Calculations on O3-based thermal ALD of ruthenium from [Ru(acac)2(CO)2] on Ru(0001) (doses: 10 Pa for 2 s then 100 Pa for 10 s, with 5 s purges, acac: acetylacetonate) with a mean-field microkinetic model on r²SCAN+rVV10//rev-vdW-DF2 (worse than guessing on published processes) (remark: this model missed its lab check; the model has no sink for the precursor's carbon, so any that stays limits growth; self-limited growth) yield a net number of Ru atoms deposited per unit area per cycle at 200 °C of 1.8 atoms/nm², a net number of Ru atoms deposited per unit area per cycle at 300 °C of 2.3 atoms/nm² and a net number of Ru atoms deposited per unit area per cycle at 400 °C of 3.0 atoms/nm².